First-principles data

BOS (space group P1) / r2SCAN+rVV10 / B_0 36 GPa
Ga₃Pu₅ (space group I4/mcm) / r2SCAN meta-GGA / average QTAIM atomic volume of Pu 24.0 Å³ / average QTAIM atomic volume of Ga 23.7 Å³
Ba₂BiMgO₆ (space group Fm-3m) / HSE06 hybrid DFT / computed band gap in one spin channel 3.15 eV
KLiHg2I6 (space group R-3) / r2SCAN+rVV10 / heat of formation -0.8 eV per atom
BiFLa₂N (space group I-4m2) / r2SCAN meta-GGA / average volume per atom 24 Å3/atom
N₄Ta₃Ti (space group Pm-3m) / r2SCAN meta-GGA / mean interband ε″ (800–2500 nm) 9.7
BaHg₂Tl₂ (space group P4₂/mnm) / r2SCAN meta-GGA / N(E_F) with SOC 0.44 per eV per atom
AgCuInZr (space group F-43m) / r2SCAN meta-GGA / volume-normalised absorption cross-section of a small spherical particle in water over 400–700 nm 14 μm²/μm³ / volume-normalised absorption cross-section of a small spherical particle in water over 700–1350 nm 6.7 μm²/μm³
Cl₈CsNpTl₂ (space group P-1) / r2SCAN+rVV10 / average volume per atom 32 Å3/atom
foordite tin niobate / r2SCAN meta-GGA / Sn-site V_zz -19.8 ×10²¹ V/m² / electric field gradient asymmetry η at the tin nucleus 0.23 / Nb-site V_zz 5.74 ×10²¹ V/m² / electric field gradient asymmetry η at the niobium nucleus 0.26 / Nb quadrupolar coupling magnitude 44.4 MHz / highest Nb NQR frequency 7.36 MHz
Ga₃LaS₇Sn (space group P2₁/c) / HSE06 hybrid DFT / computed direct gap E_g^dir 3.04 eV / bandgap calculated with spin–orbit coupling (SOC) 3.02 eV / computed SOC-corrected minimum direct gap 3.02 eV
Hg₂I₆In₂Pa (space group C2/m) / r2SCAN+rVV10 / avg. Bader charge (Hg) -0.03 e / avg. Bader charge (In) 0.66 e / avg. Bader charge (Pa) 2.06 e / avg. Bader charge (I) -0.55 e
C3H14AgClN6OS3 (space group P-1) / r2SCAN+rVV10 / CBM effective mass 3.90 m0
F₈Pb₂Tc (space group C2/m) / r2SCAN meta-GGA / Pb 6s orbital occupancy per atom 1.9 / lead 6s band centre (filled states only, valence band top at zero) -5.11 eV / Pb 6p orbital occupancy per atom 0.6 / lead 6p band centre (filled states only, valence band top at zero) -4.24 eV / Tc 4d orbital occupancy per atom 4.5 / technetium 4d band centre (filled states only, valence band top at zero) -3.19 eV
GaPtV₆ (space group Pm-3) / r2SCAN meta-GGA / first-neighbor distance r(V–V) 2.37 Å / minimum V–Pt interatomic distance 2.67 Å / minimum V–Ga interatomic distance 2.68 Å
CuNi₉Sb₂ (space group P4/mmm) / r2SCAN meta-GGA / total spin magnetic moment with spin-orbit coupling 1.47 μB per formula unit